First-principles data

Task: estimate the GGA-PBEsol result for Mo<sub>3</sub>TiN<sub>4</sub> (Pm-3m, #221) (fixed Hf<sub>3</sub>TiN<sub>4</sub> cell) (remark: doubtful).
Answer: density of states within about 0.2 eV of the Fermi energy 0.863 states/eV per atom

Task: estimate the DFT-LDA result for PdB (Pnma).
Answer: density of states within about 0.2 eV of the Fermi energy 0.406 states/eV per atom

Q: What does GGA-PBE give for Al<sub>2</sub>NbRu<sub>3</sub> (P4/mmm, #123)?
A: The density of states within about 0.2 eV of the Fermi energy is 0.399 states/eV per atom.

Q: What does RPBE give for elemental silver?
A: The density of states within about 0.2 eV of the Fermi energy is 0.261 states/eV per atom and the mean Fermi velocity ⟨v<sub>F</sub>⟩ is 14.28 10⁵ m/s.